Computed values

Compound	Space group	System	Method	Remark	Result
BaAgSF	P4/nmm, tetragonal	-	r2SCAN + spin-orbit coupling	-	undoped electrical conductivity over relaxation time at 900 K 5.7e-05 ×10¹⁸ per Ω m s
TbBi2O4Br	P4/mmm, tetragonal	Pb on the Bi site (Pb_Bi), at the chemical potential limit most favorable to the defect	r2SCAN with HSE06 band edges	-	E_f(q = +1, E_F = E_VBM) 0.40 eV
Hf3Co2Zn3	P-62m	-	DFT (r2SCAN)	-	Neel temperature 262 K; Weiss temperature θ_W 100 K; bandwidth of the spin-wave dispersion 344 meV; minimum spin-wave velocity 43 km s⁻¹
Ru(0001) on Si3N4(10−10) (α-silicon nitride structure)	-	-	r2SCAN+rVV10	this method failed its lab check	interfacial work of separation 2.32 J/m²; W_ad (capped at 2γ_metal) 2.32 J/m²; Young's contact angle 107 °
Cu3VS4(100) with a TiO2(112) (I41/amd) overlayer	-	-	r2SCAN+rVV10	-	interfacial work of separation 0.40 J/m²; interface dipole potential step ΔV -0.27 eV
Sr2Ge3O8	C2/m, monoclinic	C on the O site (C_O), Wyckoff position 4i (0.09, 0, 0.4), at the chemical potential limit that most favours the defect	r2SCAN with HSE06 band edges	-	E_f(q = +2, E_F = E_VBM) -0.78 eV; E_f(q = +1, E_F = E_VBM) 2.00 eV
GeAsSe	C2/m	Cl on Se's site	hybrid DFT (HSE06)	further charges may be stable	(−/+) charge transition level above the VBM 0.72 eV; (−/+) charge transition level below the CBM 0.37 eV
ScCoGe	P4/nmm, tetragonal	-	r2SCAN + spin-orbit coupling	-	orbital moment μ_L of Co for spins parallel to the c axis 0.056 Bohr magnetons; local orbital moment on Co for spin quantisation along the a axis 0.048 Bohr magnetons
ZnZrNb2O8	P2	V on Zr's site	r2SCAN with HSE06 band edges	-	(0/+) charge transition level above the VBM 2.44 eV; donor ionization energy (0/+) 2.42 eV; acceptor ionization energy (−/0) 2.92 eV; (−/0) charge transition level below the CBM 1.94 eV; (2−/−) charge transition level above the VBM 4.02 eV; (2−/−) charge transition level below the CBM 0.83 eV
LaMgIrO6	P312, trigonal	193Ir Mössbauer parameters	DFT (r2SCAN)	-	Mössbauer quadrupole splitting of iridium 0.57 mm/s; zz component of the Ir electric-field-gradient tensor in its principal axis system 3.67 ×10²¹ V/m²; Ir quadrupolar asymmetry parameter η_Q 0.00
Y5Rh2Pt2	Cmce, orthorhombic	-	DFT (r2SCAN)	-	zz component of the Pt electric-field-gradient tensor in its principal axis system -6.79 ×10²¹ V/m²; Pt quadrupolar asymmetry parameter η_Q 0.98
Cu2GaAlSe4	I-42m, tetragonal	Mn on the Cu site (Mn_Cu), at the chemical potential limit most favorable to the defect	r2SCAN with HSE06 band edges	further charges may be stable	E_f(q = +1, E_F = E_VBM) -0.22 eV
LuAu3Al7	R-3c, rhombohedral	-	DFT (r2SCAN)	-	Au quadrupolar coupling constant C_Q (absolute value) 79.5 MHz; max. NQR freq. (Au) 43.6 MHz
Sm2Co(SO4)2(TeO3)2	P-1, triclinic	300 K	r2SCAN+U	-	intragranular κ_lat along the a axis (grain size 100 nm) 2.3 W/mK; lattice contribution to the thermal conductivity along b within one grain of size 100 nm 1.5 W/mK; lattice thermal conductivity along the c axis within a single 100 nm grain 1.5 W/mK
Ba2(BO3)Br	P-3m1, trigonal	La on the Ba site (La_Ba), 2d position, fractional coordinates 1/3, 2/3, 0.07, growth conditions that best promote this defect	r2SCAN with HSE06 band edges	further charges may be stable	E_f(q = +1, E_F = E_VBM) -2.88 eV
ZnRuSbO6	P42nm, tetragonal	-	r2SCAN + spin-orbit coupling	-	orbital moment μ_L of Ru for spins parallel to the c axis -0.012 Bohr magnetons; local orbital moment on Ru for spin quantisation along the a axis -0.015 Bohr magnetons
CaCu3Sn4O12	Im-3	at 300 K	DFT (r2SCAN)	-	polycrystalline lattice thermal conductivity (100 nm grain size) 4.0 W/mK; constant-volume heat capacity 2.85 MJ/(m³ K); heat-capacity-weighted anharmonic phonon linewidth as a percentage of frequency 2.5; 100 × F_cubic/F_harmonic at classical thermal displacements 15
Ca2LaIrO6	P21/c, monoclinic	-	DFT (r2SCAN)	-	zz component of the Ir electric-field-gradient tensor in its principal axis system 25.8 ×10²¹ V/m²; Ir quadrupolar asymmetry parameter η_Q 0.16; Ir quadrupolar coupling constant C_Q (absolute value) 509 MHz; max. NQR freq. (Ir) 255 MHz
AgGa(SeO4)2	C2/m, monoclinic	300 K	DFT (r2SCAN)	-	median free path of the heat carriers 1.9 nm
(NH4)2NaInF6	Fm-3m, cubic	holes in the valence band	HSE06 + spin-orbit coupling	The holes are so heavy that they may hop rather than move in bands, which the calculation assumes	thermopower at 900 K for a doping level of 1e+18 cm⁻³ 958 μV K⁻¹; thermopower at 900 K for a doping level of 1e+19 cm⁻³ 760 μV K⁻¹; thermopower at 900 K for a doping level of 1e+20 cm⁻³ 561 μV K⁻¹; thermopower at 900 K for a doping level of 1e+21 cm⁻³ 362 μV K⁻¹
Fe6CoRh	P4/mmm, tetragonal	-	r2SCAN + spin-orbit coupling	-	orbital moment μ_L of Rh for spins parallel to the c axis 0.058 Bohr magnetons; local orbital moment on Rh for spin quantisation along the a axis 0.057 Bohr magnetons
CsGa7	R-3m, rhombohedral	-	r2SCAN + spin-orbit coupling	The undoped crystal's own electrons and holes change the coefficient by 10 μV/K or more up to 10²⁰ per cm³ at 300 K, up to 10²⁰ at 600 K and up to 10²⁰ at 900 K, and the second set's often at heavier doping and lower temperature too. Those values, of which some even have their sign reversed, hang on the overlap, and on giving electrons and holes the same relaxation time. r2SCAN can close a real gap. HSE06 gives these bands no gap	Seebeck coefficient at zero doping and 300 K with 1/τ(E) ∝ DOS(E) 38 μV K⁻¹
Ce2H2BrCl3	P3m1	-	r2SCAN+rVV10 shifted to the HSE06 gap	-	direct optical absorption onset E_onset at 1 μm⁻¹ 4.18 eV; computed absorption onset relative to the band gap 0.06 eV; direct optical absorption onset E_onset at 10 μm⁻¹ 4.36 eV; 589 nm absorption coefficient due to k-conserving transitions 0.00 per μm; theoretical maximum power conversion efficiency of a 0.5 μm thick solar cell from direct absorption 0.0 %
Ba4Nb2O9	P63/m	Cl on O's site, site 12i at 0.11 0.36 0.61, in the growth that favours it most	r2SCAN with HSE06 band edges	-	formation energy ΔE_f with the Fermi level at the center of the bandgap 0.51 eV